According to r2SCAN+rVV10, an Ag adatom on Ir(100) has a nearest Ir neighbor distance at the minimum-energy binding site of 2.76 Å, a height h at the preferred adsorption site, above the top atom of the clean surface of 1.96 Å, a Bader charge in the most favourable adsorption site of 0.21 e and an adatom spin moment magnitude (Hirshfeld) at the preferred adsorption site of 0.00 μ_B.